{"formula": "Sn2CdCaRb4", "sg": "C2/m", "xc": "DFT (PBEsol)", "formation energy [eV/atom]": -0.17}
{"formula": "Sr2SnO4 (distrontium stannate)", "sg": "P4_2/ncm", "xc": "MS-B86bl", "remark": "doubtful: it includes the strain energy of another functional's geometry", "formation energy [eV/atom]": -2.30}
{"formula": "Sn4AgMg5", "sg": "P4/mmm", "xc": "PET-OMAD-S (machine-learned potential)", "formation energy [eV/atom]": -0.17}
{"formula": "NiPdF2", "sg": "R-3m", "xc": "DFT (r2SCAN)", "remark": "doubtful: it includes the strain energy of another functional's geometry", "formation energy [eV/atom]": -1.17}
{"formula": "InPdZr6", "sg": "I4/mmm", "xc": "DFT (PBEsol)", "formation energy [eV/atom]": -0.25}
{"formula": "Rb2GeClBr3", "sg": "Immm", "xc": "DFT (PBEsol)", "formation energy [eV/atom]": -1.45}
{"formula": "Zn2Sn2PBiSb2", "sg": "C2", "xc": "WC", "remark": "doubtful: it includes the strain energy of another functional's geometry", "formation energy [eV/atom]": -0.02}
{"formula": "Ge10Sn3SiC2", "sg": "Cm", "xc": "PET-MAD-S 1.6 (machine-learned potential)", "formation energy [eV/atom]": 0.33}
{"formula": "PtIrSi", "sg": "F-43m", "xc": "DFT (LDA)", "remark": "doubtful: it includes the strain energy of another functional's geometry", "formation energy [eV/atom]": -0.65}
{"formula": "NiAg2Cu2Al5", "sg": "Cm", "xc": "optB86b-vdW", "remark": "doubtful: it includes the strain energy of another functional's geometry", "formation energy [eV/atom]": -0.21}
{"formula": "Ga2Mg", "sg": "P6_3/mmc", "xc": "PET-OMAD-S (machine-learned potential)", "formation energy [eV/atom]": -0.14, "experimental value": "Ga2Mg (phase not stated): formation enthalpy = -34.2 kJ/mol (referred to solid Mg and solid Ga)"}
{"formula": "Al3MnY3SiGe", "sg": "P-6", "xc": "DFT (PBEsol)", "formation energy [eV/atom]": -0.66}
{"formula": "NiMn3", "sg": "P6_3/mmc", "xc": "PET-OMat-S (machine-learned potential)", "formation energy [eV/atom]": -0.08}
{"formula": "Sc2HfGe2", "sg": "P4/mbm", "xc": "r2SCAN+SOC", "remark": "doubtful: it includes the strain energy of another functional's geometry", "formation energy [eV/atom]": -0.79}
{"formula": "MgBa2As2", "sg": "Cmc2_1", "xc": "DFT (r2SCAN)", "formation energy [eV/atom]": -1.27}
{"formula": "Sc2N", "sg": "R-3m", "xc": "DFT (LDA)", "remark": "doubtful: it includes the strain energy of another functional's geometry", "formation energy [eV/atom]": -1.59}